First-principles data

RPBE ΔSCF on r2SCAN+rVV10 geometries gives a surface Cu atom (bonded to 9 Cu, and to La of the adsorbate; level with the adsorbate-free surface's top heavy atom) beside intact adsorbed LaCp3 on clean Cu(111) surface (coverage 1.14 per nm²) (remark: its lab check passed, but had no case like this; at best metastable, as a reacted form is lower) an E_B(Cu 2p3/2) (E_F = 0, calibrated to one experimental line) of 932.72 eV and a Cu 2p3/2 binding energy shift relative to the substrate peak of -0.09 eV.